DFT results

When lithium tellurate (Li2TeO4) (P4122) is calculated with r2SCAN, the calculated smallest direct gap is 3.26 eV.